First-principles data

HSE06 on r²SCAN+rVV10 geometries gives zincblende Al0.67Sc0.33N with 16.7% La cation substitution (σ = 0, single SQS configuration, Al24Sc16La8N48) (remark: not checked against measurements) an energy relative to the wurtzite phase of 127.1 meV per formula unit.
LAK ΔSCF on r²SCAN geometries gives a metal with a share of the trapped electrons at an O vacancy holding one H (charge -1; with two electrons trapped on metals) in amorphous phase of In-Ga-Zn-O with 2:1:1 cation stoichiometry (remark: not checked against measurements; a learned potential made the glass; most sites may ionize in a larger cell; some sites aren't minima in HSE06; some sites include a lasting rearrangement of the glass; most sites are probably less stable than at charge +1) an In 3d binding energy shift scatter (1σ, 17 sites where the selected atom is In) of 0.20 eV.